First-principles data

Compound & Symmetry & System & Method & Result & lab value \\
\hline
AgSbO$_{3}$ & R$\bar{3}$c & (10$\bar{1}$7) facet & DFT-r2SCAN & specific surface energy 1.09 J/m^2 & - \\
monoclinic Ag$_{2}$CO$_{3}$ & - & - & DFT-r2SCAN & net spin moment 0.00 μ_B/atom & - \\
Li3InSb2 & I-42d & (110) surface & r2SCAN+rVV10 & specific surface energy 0.57 J/m^2 & - \\
Y$_{4}$O$_{5}$Se & P$\bar{3}$m1 & - & DFT-HSE06 & calculated direct band gap 3.50 eV; calculated band gap in the presence of spin-orbit coupling 3.10 eV & - \\
Se$_{8}$S & C2 & - & DFT-HSE06 & calculated E$_{g}$ 1.67 eV & - \\
ScTi$_{6}$Ru$_{7}$ & R$\bar{3}$ & (07$\bar{7}$2) facet & DFT-r2SCAN & workfunction 3.67 eV & - \\
AgGaSe$_{2}$ & P$\bar{4}$m2 & - & r2SCAN+rVV10 & enthalpy of formation -0.48 eV per atom & AgGaSe2 (I-42d): formation enthalpy -239.4 kJ/mol (298 K, EMF) \\
SnB$_{2}$O$_{4}$ & Ama2 & - & DFT-r2SCAN & net spin moment 0.00 μ_B/atom & - \\